Computed values

When thallium bismuth sulfide (P63/mmc, No. 194) is calculated with PBEsol, the density is 7.588 g/cm³, the mean distance to the nearest neighbour is 2.903 Å, the lattice constant a is 4.063 Å, the lattice constant c is 14.61 Å and the mean distance from the Bi site to its 6 nearest neighbours is 2.826 Å. We ran PBEsol on MgLuIn3Tl3 (P-4m2, No. 115) and found that its density is 9.740 g/cm³, its mean distance to the nearest neighbour is 3.210 Å, its lattice constant a is 4.540 Å, its lattice constant c is 9.567 Å and its mean distance from the Tl site to its 12 nearest neighbours is 3.274 Å.